{"compound": "tetragonal rutile SnO2", "system": "O-site P (PO), charge state +5, P relaxed off-center, resembling an interstitial–vacancy pair", "method": "DFT (r2SCAN)", "remark": "its structure depends on the supercell's size", "distance r(P–Sn) to the 3rd nearest of the Sn atoms adjacent to P or to its site before relaxation [Å]": 3.48, "P–Sn stretching force constant for the 3rd nearest Sn among the neighbors of P and of its initial site [eV/Å²]": 1.9, "4th shortest P···O contact distance among O atoms adjacent to P or to its initial position [Å]": 3.71, "P–O stretching force constant for the 4th nearest O among the neighbors of P and of its initial site [eV/Å²]": -0.6}